First-principles data

- PtMg$_3$Sc$_4$ (P4/mmm, no. 123): r2SCAN shortest Sc–Pt bond length 2.86 Å, shortest Sc–Mg bond length 3.08 Å
- In$_2$Zn$_2$Ba$_3$ (C2/m, no. 12): r2SCAN Zn–Zn nearest-neighbor distance 2.62 Å, shortest Zn–In bond length 2.96 Å, shortest Ba–Zn bond length 3.38 Å
- Sr2Au7Zn12 (P-6): r2SCAN shortest Au–Zn bond length 2.56 Å, shortest Sr–Au bond length 3.27 Å, shortest Sr–Zn bond length 3.28 Å
- NaK$_2$As (P6$_3$/mmc, no. 194): r2SCAN+rVV10 shortest Na–As bond length 3.06 Å, K–K nearest-neighbor distance 3.43 Å
- Mn$_{24}$Ti$_5$ (I$\bar{4}$3m, no. 217): r2SCAN Mn–Mn nearest-neighbor distance 2.38 Å, shortest Ti–Mn bond length 2.72 Å
- Zn$_2$Rh$_2$La$_3$Si$_4$ (Immm, no. 71): r2SCAN shortest Rh–Si bond length 2.41 Å, shortest Zn–Si bond length 2.57 Å, shortest La–Si bond length 3.19 Å, shortest La–Rh bond length 3.21 Å
- In$_3$ZrSc$_{12}$ (P4/mmm, no. 123): r2SCAN Sc–Sc nearest-neighbor distance 3.16 Å, shortest Sc–In bond length 3.20 Å, shortest Sc–Zr bond length 3.21 Å
- KU(PO4)2 (R-3): r2SCAN+U shortest P–O bond length 1.48 Å, shortest U–O bond length 2.15 Å, shortest K–O bond length 3.03 Å
- EuVP$_2$O$_8$ (C2/m, no. 12): r2SCAN+U shortest P–O bond length 1.52 Å, shortest V–O bond length 1.87 Å, shortest Eu–O bond length 2.47 Å
- Au$_4$Ag$_2$Pd (Cmmm, no. 65): r2SCAN Ag–Ag nearest-neighbor distance 2.80 Å, shortest Pd–Au bond length 2.82 Å, Au–Au nearest-neighbor distance 2.85 Å
- GaZnFeMn (I$\bar{4}$m2, no. 119): r2SCAN shortest Mn–Fe bond length 2.62 Å, shortest Zn–Ga bond length 2.62 Å
- Ga$_4$Cu$_4$Ti$_3$ (Immm, no. 71): r2SCAN shortest Cu–Ga bond length 2.37 Å, shortest Ti–Ga bond length 2.78 Å, shortest Ti–Cu bond length 2.81 Å
- TlPmSe$_2$O$_6$ (C2/c, no. 15): r2SCAN shortest Se–O bond length 1.69 Å, shortest Pm–O bond length 2.41 Å, shortest Tl–O bond length 2.78 Å
- Al$_3$Cu$_7$Ca$_2$ (P2/m, no. 10): r2SCAN shortest Cu–Al bond length 2.50 Å, Cu–Cu nearest-neighbor distance 2.52 Å, shortest Ca–Cu bond length 2.93 Å
- Ru$_3$PbNa$_2$O$_8$ (R3m, no. 160): r2SCAN shortest Ru–O bond length 1.97 Å, shortest Na–O bond length 2.19 Å, shortest Pb–O bond length 2.22 Å
- Fe2Ru2Ir5 (C2/m): r2SCAN shortest Fe–Ru bond length 2.62 Å, shortest Fe–Ir bond length 2.63 Å, shortest Ru–Ir bond length 2.64 Å